Task: estimate the ωB97X-D3(BJ) result for the gas-phase ligand exchange Mo(CH2CHCH2)Cp(CO)2 + SiH2I2 → MoCpI(CO)2 + SiH2ICH2CHCH2.
Answer: change in entropy from reactants to products at 298 K and 1 bar 41.2 J/(mol K) and ΣZPE(products) − ΣZPE(reactants) -5.0 kJ/mol

Q: What does ωB97X-D3(BJ) (ωB97X-V for some structures) give for the gas-phase oxidative addition Ru(PhEt) + HBr → RuH(PhEt)Br (PhEt: ethylbenzene)?
A: The change in entropy from reactants to products at 298 K and 1 bar is -159.3 J/(mol K) and the ΣZPE(products) − ΣZPE(reactants) is 14.1 kJ/mol.

Q: What does ωB97X-D3(BJ) give for the gas-phase ligand exchange Cu(P(CH3)3)Cp + AlH3 → CuH(P(CH3)3) + AlH2Cp?
A: The change in entropy from reactants to products at 298 K and 1 bar is 20.0 J/(mol K).

Task: estimate the ωB97X-D3(BJ) result for the ligand redistribution WH₃(O)Cl(g) + BH₃(g) → WH₄(O)(g) + BH₂Cl(g).
Answer: change in entropy from reactants to products at 298 K and 1 bar 17.3 J/(mol K) and ΣZPE(products) − ΣZPE(reactants) -2.1 kJ/mol

Q: What does ωB97X-D3(BJ) give for the vapor-phase protolysis CrO₂Cl₂ + (CH₃)₂NNH₂ -> CrO₂(CH₃N(CH₃)NH)Cl + HCl?
A: The change in entropy from reactants to products at 298 K and 1 bar is -35.8 J/(mol K) and the ΣZPE(products) − ΣZPE(reactants) is -8.7 kJ/mol.

Task: estimate the ωB97X-D3(BJ) (ωB97X-V for some structures) result for the gas-phase reaction Ru(C2H5)Cp(CO)2 + Si(CH3)(OSiH3)3 → Ru(C2H5)(CH3)(CO)2 + Si(OSiH3)3(cyclo[CHCHCHCHCH]) (second reactant: a molecular model of a methyl; surface modeled: a low-k organosilicate).
Answer: change in entropy from reactants to products at 298 K and 1 bar 15.5 J/(mol K) and ΣZPE(products) − ΣZPE(reactants) -7.6 kJ/mol

Task: estimate the ωB97X-D3(BJ) result for the gas-phase protolysis of the iridium hexafluoroacetylacetonate Ir(hfac)(CO)₂ by HCOOH to Ir(HCOO)(CO)₂ + enol Hhfac (Hhfac: hexafluoroacetylacetone (enol), hfac: hexafluoroacetylacetonate).
Answer: change in entropy from reactants to products at 298 K and 1 bar 14.6 J/(mol K) and ΣZPE(products) − ΣZPE(reactants) 1.2 kJ/mol

Task: estimate the ωB97X-D3(BJ) result for the gas-phase protolysis Sn(CH3O)Cl + CH3OH → Sn(CH3O)2 + HCl.
Answer: change in entropy from reactants to products at 298 K and 1 bar -16.7 J/(mol K) and ΣZPE(products) − ΣZPE(reactants) -11.3 kJ/mol

Task: estimate the ωB97X-D3(BJ) result for Pt(CH₃)₂(cod) + SiHCl₃ → Pt(SiCl₃)(CH₃)(cod) + CH₄ (silylation, gas phase) (cod: 1,5-cyclooctadiene).
Answer: change in entropy from reactants to products at 298 K and 1 bar -25.9 J/(mol K) and ΣZPE(products) − ΣZPE(reactants) 1.5 kJ/mol

Q: What does ωB97X-D3(BJ) give for NbH₃F₂ + H₂ → NbH₄F + HF (gas-phase protonolysis)?
A: The change in entropy from reactants to products at 298 K and 1 bar is 33.5 J/(mol K) and the ΣZPE(products) − ΣZPE(reactants) is 4.9 kJ/mol.

Task: estimate the ωB97X-D3(BJ) result for the gas-phase protolysis Pt(CH3)2(cod) + (CH3)3CNH2 → Pt((CH3)3CNH)(CH3)(cod) + CH4 (cod: 1,5-cyclooctadiene).
Answer: change in entropy from reactants to products at 298 K and 1 bar -48.5 J/(mol K) and ΣZPE(products) − ΣZPE(reactants) -1.9 kJ/mol

Q: What does ωB97X-D3(BJ) give for the protolytic ligand exchange Sn(N(CH₃)₂)4 + CH₃OH → Sn(N(CH₃)₂)3(CH₃O) + HN(CH₃)₂ in the gas phase?
A: The change in entropy from reactants to products at 298 K and 1 bar is 31.4 J/(mol K) and the ΣZPE(products) − ΣZPE(reactants) is 2.5 kJ/mol.